Computed values

[ωB97M-V//ωB97X-D3(BJ)] gaseous SnCl(PMe3), name: chloro(trimethylphosphine)tin (remark: not checked against measurements; a ground state's spin is unsure): adiabatic electron affinity (the anion is in loosely held pieces) = 0.66 eV
[ωB97M-V//ωB97X-D3(BJ)] gaseous WCl4(NHMe), name: tetrachloro(methylamido)tungsten (remark: not checked against measurements): adiabatic electron affinity = 3.07 eV
[r2SCAN-D4//ωB97X-D3(BJ)] gaseous InMe3(PMe3), name: trimethyl(trimethylphosphine)indium (remark: not checked against measurements; the ion is at best metastable; a dipole-bound anion wouldn't show in this basis): adiabatic electron affinity (the anion is in loosely held pieces) = -0.17 eV
[ωB97M-V//ωB97X-D3(BJ)] gaseous 4-NCC6H4NH2, name: 4-aminobenzonitrile (remark: more diffuse functions might bind the anion more; the ion is at best metastable; a dipole-bound anion wouldn't show in this basis): adiabatic electron affinity = -0.24 eV
[ωB97M-V//ωB97X-D3(BJ)] gaseous PMe2(SMe), name: (methanethiolato)dimethylphosphine (remark: not checked against measurements; the ion is at best metastable): adiabatic electron affinity = -0.53 eV, anion vertical detachment energy = 1.05 eV
[ωB97M-V//ωB97X-D3(BJ)] gaseous PtCp, name: (cyclopentadienyl)platinum (remark: not checked against measurements): adiabatic electron affinity = 1.44 eV
[PBE0-D3(BJ)//ωB97X-D3(BJ)] gaseous IrMe(CO), name: carbonyl(methyl)iridium (remark: not checked against measurements; includes a large, rough spin-orbit shift): adiabatic electron affinity = 2.09 eV
[B2GP-PLYP-D3(BJ)//ωB97X-D3(BJ)] gaseous GaMe(NH2)2, name: diamido(methyl)gallium (remark: not checked against measurements; the ion is at best metastable): adiabatic electron affinity = -0.37 eV, anion vertical detachment energy = 0.28 eV
[ωB97M-V//ωB97X-D3(BJ)] gaseous CF3SO3 (remark: not checked against measurements): adiabatic electron affinity = 5.32 eV
[ωB97M-V//ωB97X-D3(BJ)] gaseous BH2(PMe3), name: dihydrido(trimethylphosphine)boron (remark: not checked against measurements; the ion is at best metastable): adiabatic electron affinity = -0.04 eV
[CCSD(T)//ωB97X-D3(BJ)] gaseous CoBr, name: cobalt monobromide (remark: not checked against measurements; a ground state's spin is unsure): adiabatic electron affinity = 1.51 eV, anion vertical detachment energy = 1.68 eV
[r2SCAN-D4//ωB97X-D3(BJ)] gaseous Zn(dmae)2, name: bis(2-dimethylaminoethoxo)zinc (remark: not checked against measurements; the ion is at best metastable; a dipole-bound anion wouldn't show in this basis): adiabatic electron affinity = -0.34 eV